Computed values

CuLaGeH [No. 164] by DFT-PBEsol => ξ0 (clean limit) 1249 nm, product λ⟨ω²⟩ of EPC constant and mean square phonon frequency 744 meV², intrinsic London penetration depth 63 nm, logarithmic average phonon frequency ω_log 17.7 meV
LaAl2Ge2 [P-3m1] by DFT-r2SCAN => ξ0 (clean limit) 4244 nm, clean-limit London penetration depth (r2SCAN) 53 nm, λ⟨ω²⟩ (r2SCAN) 154 meV², Allen-Dynes logarithmic average frequency ωln calculated with the r2SCAN functional 15.0 meV
C14 Mg₂Lu [No. 194] by DFT-PBEsol => ξ0 (clean limit) 3428 nm, product λ⟨ω²⟩ of EPC constant and mean square phonon frequency 90 meV², intrinsic London penetration depth 61 nm, logarithmic average phonon frequency ω_log 10.5 meV
Sn₂Lu [No. 63] by DFT-PBEsol => ξ0 (clean limit) 2483 nm, product λ⟨ω²⟩ of EPC constant and mean square phonon frequency 63 meV², intrinsic London penetration depth 43 nm, logarithmic average phonon frequency ω_log 10.6 meV
ZrWRe [Imma] by DFT-PBEsol => ξ0 (clean limit) 516 nm, product λ⟨ω²⟩ of EPC constant and mean square phonon frequency 143 meV², intrinsic London penetration depth 55 nm, logarithmic average phonon frequency ω_log 15.6 meV
NaCl-type SnAs by DFT-PBEsol => ξ0 (clean limit) 1931 nm, product λ⟨ω²⟩ of EPC constant and mean square phonon frequency 104 meV², intrinsic London penetration depth 27 nm, logarithmic average phonon frequency ω_log 13.8 meV
ReTi₂ [No. 164] by DFT-PBEsol => ξ0 (clean limit) 791 nm, product λ⟨ω²⟩ of EPC constant and mean square phonon frequency 244 meV², intrinsic London penetration depth 51 nm, logarithmic average phonon frequency ω_log 20.7 meV
RhBaSb₂ [No. 63] by DFT-PBEsol => ξ0 (clean limit) 1553 nm, product λ⟨ω²⟩ of EPC constant and mean square phonon frequency 73 meV², intrinsic London penetration depth 67 nm, logarithmic average phonon frequency ω_log 10.5 meV
PbAs3 [R-3m] by DFT-PBEsol => ξ0 (clean limit) 4837 nm, product λ⟨ω²⟩ of EPC constant and mean square phonon frequency 74 meV², intrinsic London penetration depth 59 nm, logarithmic average phonon frequency ω_log 9.8 meV
Th₂La [No. 129] by DFT-PBEsol => ξ0 (clean limit) 161 nm, product λ⟨ω²⟩ of EPC constant and mean square phonon frequency 57 meV², superconducting gap anisotropy on the Fermi surface 23 %, intrinsic London penetration depth 51 nm, logarithmic average phonon frequency ω_log 8.3 meV
Os₃Re [No. 194] by DFT-PBEsol => ξ0 (clean limit) 5304 nm, product λ⟨ω²⟩ of EPC constant and mean square phonon frequency 153 meV², intrinsic London penetration depth 39 nm, logarithmic average phonon frequency ω_log 20.1 meV
Zr₆N [No. 162] by DFT-PBEsol => ξ0 (clean limit) 22 nm, product λ⟨ω²⟩ of EPC constant and mean square phonon frequency 357 meV², superconducting gap anisotropy on the Fermi surface 56 %, intrinsic London penetration depth 99 nm, logarithmic average phonon frequency ω_log 16.3 meV